Simulation summary

Task: estimate the DFT (r2SCAN) result for AgBS2 (I-42d).
Answer: calculated band gap 2.35 eV